DFT results

Formula & System & Theory & Remark & Shortest Ru–Al bond length between adsorbate and surface [Å] & Shortest F–Al bond length between adsorbate and surface [Å] & Longest Ru-F bond length in the adsorbate [Å] \\
\hline
RuF5 on Al-precovered Ru(0001) (13.8 Al/nm²) & 1.02 nm² of surface per periodic cell & rev-vdW-DF2 & an adsorbed state may be short-lived; it may split as it lands & 2.60 & 1.76 & 2.17 \\